Within HSE06 on r2SCAN+rVV10 geometries, polar orthorhombic (Pca21) ZrO2 with Sc on 3.12% of the cation sites and Nb on 3.12% of the cation sites (stress-free, one quasi-random Zr30ScNbO64 cell, uniform polarization reversal with the polar and spacer layers swapping roles) (remark: not checked against measurements; may be too low, as this method's own top may lie elsewhere; another path to the same state is lower) is found to have a switching barrier of 44.1 meV per formula unit.
Within r2SCAN+rVV10, wurtzite GaN with Y on 33.3% of the cation sites ((0001) film at -2% biaxial strain, one quasi-random Ga32Y16N48 cell, uniform polarization reversal through the layered hexagonal structure) (remark: not checked against measurements) is found to have a switching barrier of 404.3 meV per formula unit and an energy of the reversed state relative to the start, with the dopants left in place of 1.6 meV per formula unit.
Within PBEsol, Y/Ta co-substituted Pca2₁ ZrO₂ (Y on 6.25% of cation sites, Ta on 6.25% of cation sites) ((001) film, 0% biaxial strain, one Zr₂₈Y₂Ta₂O₆₄ SQS, lowest-barrier unconstrained switching path found, 32 f.u.) (remark: not checked against measurements; its saddle is one of uniform reversal) is found to have a switching barrier of 32.5 meV per formula unit.
Within PBEsol, polar orthorhombic (Pca21) Hf0.5Zr0.5O2 with Gd on 6.25% of the cation sites, Si on 3.12% of the cation sites and compensating vacancies on 1.56% of the O sites (stress-free, one quasi-random Zr15Hf14Gd2SiO63 cell, uniform polarization reversal through the tetragonal structure) (remark: not checked against measurements) is found to have a switching barrier of 42.1 meV per formula unit, an energy of the reversed state relative to the start, with the dopants left in place of 29.7 meV per formula unit and a spontaneous polarization (half the charge switched along c) of 44.5 μC/cm².
Within HSE06 on r2SCAN+rVV10 geometries, Ga/Ta co-substituted Pca2₁ Hf₀.₅Zr₀.₅O₂ (Ga on 6.25% of cation sites, Ta on 6.25% of cation sites) (stress-free, one Hf₁₄Zr₁₄Ga₂Ta₂O₆₄ SQS, most favourable unconstrained ferroelectric reversal path identified in a cell of 32 f.u.) (remark: not checked against measurements) is found to have a switching barrier of 23.5 meV per formula unit.
Within HSE06 on r2SCAN+rVV10 geometries, wurtzite-type AlN with scandium substituted on 50% of the cation sites ((0001)-oriented film at -2% epitaxial strain, biaxial, one Al₂₄Sc₂₄N₄₈ special quasirandom structure, uniform switching through the hexagonal layered (h-BN-type) phase) (remark: not checked against measurements) is found to have a switching barrier of 181.8 meV per formula unit.
polar orthorhombic (Pca21) HfO2 with Ba on 3.12% of the cation sites and compensating vacancies on 1.56% of the O sites ((001) film at +1% biaxial strain, one quasi-random Hf31BaO63 cell, uniform polarization reversal through the tetragonal structure) was studied in HSE06 on r2SCAN+rVV10 geometries (remark: not checked against measurements; the tetragonal structure is no minimum here, so the path may pass by others), where its switching barrier equals 70.0 meV per formula unit.
Within LDA, polar orthorhombic (Pca21) ZrO₂ with Gd on 6.25% of the cation sites and compensating vacancies on 1.56% of the O sites ((001) layer under equibiaxial strain of 0%, one Zr₃₀Gd₂O₆₃ special quasi-random cell, domain-wall-free switching with interchange of spacer and polar sublayers) (remark: not checked against measurements) is found to have a switching barrier of 19.7 meV per formula unit, an energy of the reversed state relative to the start, with the dopants left in place of 9.0 meV per formula unit and a spontaneous polarization (half the charge switched along c) of 49.4 μC/cm².